Computed values

We ran MVS on SrMgLaIn (P4mm, no. 99) and found that its density of states within about 0.2 eV of the Fermi energy is 0.595 states/eV per atom and its average Fermi velocity is 3.647 10⁵ m/s. When Ti2CrCN2 (Immm, no. 71) is calculated with HISS, the calculated VBM–CBM gap is 0.00 eV. We ran HISS+SOC on the (010) surface of Cd2ZnS2Te (Cm) (8.3 Å film) and found that its electron affinity (EA) is 3.52 eV. When Pt8Cu (I4/mmm) is calculated with r2SCAN, the density of states within about 0.4 eV of the Fermi energy is 1.217 states/eV per atom, the Hill shear modulus is 80.18 GPa, the Hill Young's modulus EH is 218.2 GPa, the elastic constant C11 is 378.7 GPa, the elastic constant C12 is 182.2 GPa and the elastic constant C13 is 223.2 GPa. We ran r2SCAN on a neutral In vacancy (site 1 of 3) in In6P5As (C2) (36-atom cell, from the pure elements) (remark: doubtful) and found that its defect formation enthalpy ΔHf is 4.79 eV. When the Nb_Zn defect (site 2 of 2) in α-Zn3V2O8 (substituted fraction x = 1/6) is calculated with r2SCAN, the total spin magnetic moment of the cell is 3 μB and the largest local spin magnetic moment μ_spin is 0.598 μB. We ran PET-OMat-S (machine-learned potential) on the Ru_Ta defect (10-fold site) in Ta2Si (Pnma, no. 62) (substituted fraction x = 1/16) and found that its energy of substitution is 0.08 eV. When the neutral V_Al defect in FeAlF6 (R-3, no. 148) (32 atoms/cell) is calculated with mBEEF, the total spin magnetic moment of the cell is 17 μB and the largest local spin magnetic moment μ_spin is 4.333 μB.